Calculated properties

r²SCAN run on CuPdAg4 (space group Pmmm, orthorhombic) finished: energy of formation = 0.01 eV/atom
PBEsol run on θ-Al2O3 (space group C2/m), +2% biaxial strain in the (001) plane finished: lowest optical phonon at the zone centre (negative if imaginary) = 186.2 cm⁻¹, mean electronic relative permittivity = 3.220, long-wavelength refractive index (mean over directions) = 1.794; vs lab value: unstrained Al2O3 (R-3c): electronic permittivity = 3.1 (single crystal, 300 K); unstrained Al2O3 (corundum, R-3c): refractive index = 1.76 (average value)
r²SCAN run on Mn2FeHf3Sb6 (space group P-31m, trigonal) finished: density = 8.606 g/cm³, mean distance to the nearest neighbour = 2.810 Å, lattice constant a = 7.064 Å, lattice constant c = 6.392 Å, mean distance from Mn to its 6 nearest neighbours = 2.789 Å, mean distance from Fe to its 6 nearest neighbours = 2.773 Å
AM05 run on SiC (space group P3m1, trigonal), -3% uniaxial strain along [11-20] finished: energy relative to the unstrained cell = 14.34 meV/atom, uniaxial stress, positive in tension = -15.04 GPa